Computed values

[DFT-r2SCAN] BaSeF (space group C2/m, no. 12): density ρ = 5.28 g/cc, energy relative to the most stable decomposition products = -5 meV per atom, atomization energy per atom = 4.73 eV/atom
[DFT-r2SCAN] SrTi(BO3)2 (10-17) (space group R-3, no. 148): γ_surf = 0.81 J/m^2
[HSE06 with spin-orbit coupling] Mg2AsN3 (space group Cmc21): HSE06 spin-splitting energy ΔE at the CBM = 0.000 meV, energy gap Eg from the HSE06 hybrid functional with spin–orbit interaction = 3.95 eV, valence-band-edge spin splitting calculated with HSE06 = 0.000 meV, HSE06 k-linear spin-splitting coefficient at the CBM = 0.01 eV Å, Eg^dir − Eg (HSE06+SOC) = 0.10 eV, valley splitting at the valence band maximum (HSE06) = 0.000 meV
[DFT-r2SCAN] Sr4OF6 (201) (space group P42/nmc, no. 137): γ_surf = 0.51 J/m^2